Calculated properties

Within r²SCAN+rVV10, the band of the bend of CH bonded to two C and Hf (mixed with the C-C stretch of CH bonded to two C and Hf; the 3rd highest in wavenumber of 6 such; 2 modes per cell) at the reacting site after the step O-H* + O-Hf(C5H5)(NMe2)2* → (O)2Hf(C5H5)(NMe2)* + HNMe2 (earlier: HfCp(NMe2)3 binds at O-H and loses NMe2 as HNMe2) on a-SiO₂ surface at a coverage of 4.1 OH/nm² (1.5 nm² supercell) (remark: such values missed their lab check in r2SCAN+rVV10; one small patch, and a learned potential made the glass; the product may have lower forms) is found to have a harmonic vibrational frequency (intensity-weighted average) of 1088 cm⁻¹.